Calculated properties

According to DD-PBE0 on HSE06 geometries, Ge on La's site next to Y on La's site in hexagonal La2O3 (P-3m1) (charge 0, spin 1/2, about Cs symmetry, nucleus: La with 7 O at 2.38 to 2.78 Å, 3.93 Å from the atom with the most spin, mean of 2 alike) (remark: this charge is never the stable one; the isotropic part lacks core polarization) has an isotropic HFCC for lanthanum-139 of 8.64 MHz and a ¹³⁹La dipolar hyperfine term A_dip (A∥ = A_iso + 2A_dip) of 1.15 MHz.